## SiClF2* → SiClF* + F* on Si/Ti-terminated Ti5Si3(0001)
optB88-vdW//rev-vdW-DF2 results
remark: not checked against measurements; the program warned about an electronic state
energy change of the surface reaction, each species adsorbed on its own: -1.05 eV